DFT results

Task: estimate the r2SCAN+rVV10 result for cubic IrRh$_3$ (Pm$\bar{3}$m, no. 221).
Answer: D(E) averaged from about 0.2 eV below to about 0.2 eV above E$_F$ 1.195 states/eV per atom, Fermi velocity averaged over the Fermi surface 5.172 10⁵ m/s, isotropically averaged Drude plasma energy 9.671 eV and directionally averaged resistivity–mean free path product 3.587 10⁻¹⁶ Ω m²

Task: estimate the PBEsol+SOC result for W2GeP (P4mm).
Answer: D(E) averaged from about 0.2 eV below to about 0.2 eV above E$_F$ 0.339 states/eV per atom and Fermi velocity averaged over the Fermi surface 5.039 10⁵ m/s

Q: What does r2SCAN+rVV10 give for orthorhombic RhPt$_3$ (Pmmm, no. 47)?
A: The D(E) averaged from about 0.2 eV below to about 0.2 eV above E$_F$ is 1.770 states/eV per atom and the Fermi velocity averaged over the Fermi surface is 3.263 10⁵ m/s.

Task: estimate the DFT-r2SCAN result for tetragonal MgCu$_2$B$_2$ (I4/mmm, no. 139).
Answer: D(E) averaged from about 0.2 eV below to about 0.2 eV above E$_F$ 0.323 states/eV per atom, isotropically averaged Drude plasma energy 5.264 eV, intraband plasma frequency ω$_p$ (E ∥ ab) 5.068 eV, Drude ħω_p (c-axis component) 5.637 eV, directionally averaged resistivity–mean free path product 11.33 10⁻¹⁶ Ω m² and c-axis resistivity–mean free path product 10.38 10⁻¹⁶ Ω m²